Calculated properties

organosilicate glass (SiCOH) with 25% of its bridges as Si-CH<sub>2</sub>-Si (Si<sub>32</sub>C<sub>16</sub>O<sub>48</sub>H<sub>32</sub> model), reaction Si-C + NH3 → Si-NH2 + H-C of one molecule with one Si-C bond, mean value for 3 representative bonds by PBE0-D3(BJ) on r²SCAN+rVV10 geometries (remark: the same calculation in r2SCAN+rVV10 missed its lab check on reaction energies; the glass is a bond-switching model) → energy of reaction from the separated gas molecule and glass, negative when energetically favored 0.26 eV
clean Ru(0001), reaction HfCp(NMe2)3 → Hf(C5H5)(NMe2)2* + NMe2* (HfCp(NMe2)3 = (cyclopentadienyl)tris(dimethylamido)hafnium) at a full inhibitor layer of hexafluoroacetylacetone (enol) (bound by Hhfac → C5HO2F6* + ½ H2; 2.5 per nm²), 10 Pa gas pressure, 1.57 nm² cell by transition-state theory on rev-vdW-DF2//r²SCAN+rVV10 (remark: not checked against measurements; from a constrained structure, not a true saddle; the final products' energy is unknown; the inhibitors move aside, over an unknown barrier; with estimated vibrations) → log10 of the net rate per site in s⁻¹ at 150 °C, ignoring competing reactions -32.8, log10 of the net rate per site in s⁻¹ at 250 °C, ignoring competing reactions -27.8, log10 of the net rate per site in s⁻¹ at 350 °C, ignoring competing reactions -24.5